First-principles data

A complex of oxygen-site carbon and oxygen-site nitrogen in baddeleyite (O2Zr) (charge +2, spin 1/2, on the O site with 3 Zr at a mean 2.09 Å and the O site with 3 Zr at a mean 2.09 Å, about C1 symmetry, nucleus: Zr with 5 O at 2.06 to 2.18 Å, 1 N at 2.28 Å and 1 C at 2.29 Å, 2.29 Å from the atom with the most spin) was studied in r2SCAN on HSE06 geometries (remark: hardly checked against measurements for such a metal; the orbital term is left out, and may be large; the isotropic part lacks core polarization; in a test radical the isotropic part was over 25% off the all-electron value), where its Zr-91 spin-dipolar hyperfine constant A_dip (A∥ = A_iso + 2A_dip) equals -15.8 MHz. Within PBEsol on HSE06 geometries, W on Hf's site next to a vacancy of O in HfZrO4 [Pc] (polar orthorhombic phase, Hf and Zr in alternate (001) planes, charge +1, spin 1/2, on the O site with 2 Hf and 2 Zr at a mean 2.19 Å, about C1 symmetry, nucleus: Zr with 7 O at 2.02 to 2.27 Å, 3.44 Å from the atom with the most spin) (remark: hardly checked against measurements for such a metal; the isotropic part lacks core polarization) is found to have a Zr-91 spin-dipolar hyperfine constant A_dip (A∥ = A_iso + 2A_dip) of -0.59 MHz.